| crystal | symmetry | theory | D_calc [g/cm³] | energy above the convex hull of competing phases [meV/atom] | E_coh per atom [eV per atom] | DOS at EF [per eV per atom] |
|---|---|---|---|---|---|---|
| Ba₇Bi₃O₂ | I4/mmm, no. 139 | r2SCAN+rVV10 | 6.44 | 17 | 4.14 | 0.38 |